First-principles data

Crystal	Symmetry	System	Method	Electron affinity [eV]
(100) orthorhombic ordered Hf<sub>0.5</sub>Zr<sub>0.5</sub>O<sub>2</sub> surface	#59	5.4 Å film	PBE0@PBE	1.15
alpha-cristobalite GeO2	P41212	(001) surface, 9.0 Å film	PBEsol	6.04